Task: estimate the r²SCAN result for Zn2PdF6 (space group P-31m) (at 300 K).
Answer: median mean free path of heat carriers 33 nm, thermal-conductivity-weighted median phonon group velocity 2.4 km/s and median phonon lifetime (heat-carrying modes) 12 ps

Task: estimate the r²SCAN result for Al1 Co1 Ru1 Ti1 (space group #216) (600 K).
Answer: median mean free path of heat carriers 22 nm, thermal-conductivity-weighted median phonon group velocity 3.5 km/s and median phonon lifetime (heat-carrying modes) 7.2 ps

Q: What does r²SCAN give for Y2MoO6 (space group C2/c) (at 600 K)?
A: The median mean free path of heat carriers is 7.6 nm, the thermal-conductivity-weighted median phonon group velocity is 2.9 km/s and the median phonon lifetime (heat-carrying modes) is 2.4 ps.

Task: estimate the r²SCAN result for Bi1 Ho1 Pd1 (space group #216) (600 K).
Answer: median mean free path of heat carriers 17 nm, thermal-conductivity-weighted median phonon group velocity 1.8 km/s and median phonon lifetime (heat-carrying modes) 6.5 ps